First-principles data

crystal & space group & case & method & result \\
\hline
arsenopyrite-type FeAsTe & - & uniaxial [010] strain of -3%, laterally clamped & DFT-HSE06 & computed band gap 1.66 eV \\
RbNaCu$_{2}$Se$_{2}$ & P$\bar{3}$m1 & - & PET-OMat-S (machine-learned potential) & elastic constant C44 12.94 GPa; Poisson's ratio (Hill average) 0.266; longitudinal speed of sound in a polycrystal 3.721 km/s; transverse speed of sound in a polycrystal 2.102 km/s; elastic Debye temperature 242.9 K \\
InBN$_{2}$ & P$\bar{4}$m2 & +0.75% (110) biaxial strain & DFT-r2SCAN & lattice constant a 2.934 Å; lattice constant c 4.695 Å; density 6.314 g/cm³; mean distance to the nearest neighbour 1.789 Å; shortest distance from In to its first shell of neighbours 2.122 Å; longest distance from In to its first shell of neighbours 2.122 Å \\
SnPbGe$_{2}$Te$_{6}$ & P312 & - & rVV10 & density of states within about 0.4 eV of the Fermi level 0.469 states/eV per atom; shear modulus (Hill average) 5.77 GPa; Young's modulus (Hill average) 16.17 GPa; highest zone-centre vibration of the computed cell 244.5 cm⁻¹; Poisson's ratio (Hill average) 0.401 \\